Computed values

compound & space group & functional & result & experiment \\
\hline
Mo2Rh9Zn & P4/mmm & r²SCAN & abs(C_Q) for Zn 4.47 MHz; highest NQR transition frequency for Zn 1.34 MHz & - \\
Y2Co3Al9 & Cmcm & r²SCAN & nearest-neighbour bond length d(Co–Al) 2.46 angstrom; nearest-neighbour bond length d(Y–Al) 2.95 angstrom & - \\
Mg5Ag4Ga4 & I4/m & r²SCAN & plasma energy 5.92 eV; Fermi velocity v_F (rms) 8.86 ×10⁵ m/s; resistivity–mean free path product (ρλ) 13.3 ×10⁻¹⁶ Ω m²; minimum unscreened plasma frequency 5.44 eV; maximum plasma energy ħω_p 6.79 eV; ρ × λ (best axis) 10.6 ×10⁻¹⁶ Ω m² & - \\
LaRu2C2 & Fddd & r²SCAN & unscreened free-electron (Drude) plasma energy 3.46 eV; lowest of the three principal unscreened plasma energies 2.61 eV; lowest plasmon excitation energy 12.00 eV; solar absorptance of an opaque sample 51 %; fraction of daylight transmitted by a 10-nm-thick film 22 %; energy width ΔE of the hyperbolic window 0.00 eV & - \\
CuCl & Pa-3 & r²SCAN & calculated band gap E_g 0.8 eV & CuCl (F-43m): band gap = 3.31 eV \\
La2CuN2F2 & I4/mmm & r²SCAN & bulk modulus B_0 127 GPa & - \\
C6H6BrCuNO4 & P21/c & r²SCAN+rVV10 & occupation n_2p per C atom 2.4; mean energy of the filled carbon 2p states measured from the valence band edge -5.57 eV; occupation n_2p per O atom 4.7; mean energy of the filled oxygen 2p states measured from the valence band edge -4.48 eV; occupation n_4p per Br atom 5.6; mean energy of the filled bromine 4p states measured from the valence band edge -1.48 eV & - \\
CaMg2Si2 & I4/mmm & r²SCAN & imaginary part of the interband dielectric function at 0.5 eV 8.2; imaginary part of the interband dielectric function at 0.75 eV 4.8; imaginary part of the interband dielectric function at 1 eV 5.5; imaginary part of the interband dielectric function at 1.25 eV 6.4; imaginary part of the interband dielectric function at 1.5 eV 9.1; imaginary part of the interband dielectric function at 2 eV 21 & - \\
Hf6CuSn2 & P-62m & r²SCAN & absorptive part ε_2 of the interband dielectric function averaged from 800 to 2500 nm 25 & - \\
Ni2Cu & P-3m1 & r²SCAN & unscreened free-electron (Drude) plasma energy 6.75 eV; lowest of the three principal unscreened plasma energies 6.44 eV; lowest plasmon excitation energy 4.93 eV; extent of the optically clear region above the plasmon energy 0.00 eV; quasi-static Q_LSPR (−ε_1/ε_2) at 633 nm 0.68; solar absorptance of an opaque sample 28 % & - \\
La2NiCoO6 & R-3 & r²SCAN+U & C11 272 GPa; C12 136 GPa; C13 117 GPa; C33 304 GPa; C44 78.9 GPa; C14 7.8 GPa & - \\
CaAgTl & P-6m2 & r²SCAN & formation energy from the elements -0.3 eV/atom & - \\